Calculated properties

With r2SCAN, we obtain for an O atom (bonded to 1 Ga and 3 Zn; 3.10 Å from the defect) at an O vacancy (charge 0; the missing O was bonded to 2 Ga and 1 Zn; nearest metals Ga at 1.5 Å, Ga at 1.6 Å, Zn at 2.3 Å, Zn at 3.3 Å and Ga at 3.6 Å) in amorphous GaZnO_x (Ga/Zn = 1/1) (remark: not checked against measurements; a learned potential made the glass; with the core hole its sign may differ) an initial-state O 1s binding-energy shift (relative to its element's mean in the defect-free film) of 0.97 eV and an initial-state O 1s binding-energy shift (relative to the same atom without the defect) of 0.25 eV.